Computed values

TaNbP2 in P-6m2 | PBE | formation energy per atom -0.71 eV/atom